r2SCAN predicts that MgBa3Ge2 in Ibam has an average self-force constant of Ba of 51 N/m, an average self-force constant of Mg of 51 N/m and an average self-force constant of Ge of 58 N/m.
r2SCAN predicts that AlDy3C in Pm-3m has an average self-force constant of Dy of 117 N/m, an average self-force constant of Al of 53 N/m and an average self-force constant of C of 136 N/m.
r2SCAN predicts that Cu2CaSi2 in I4/mmm has an average self-force constant of Ca of 92 N/m, an average self-force constant of Cu of 92 N/m and an average self-force constant of Si of 151 N/m.
r2SCAN predicts that PrPS4 in I4_1/acd has an average self-force constant of Pr of 112 N/m, an average self-force constant of P of 390 N/m and an average self-force constant of S of 151 N/m.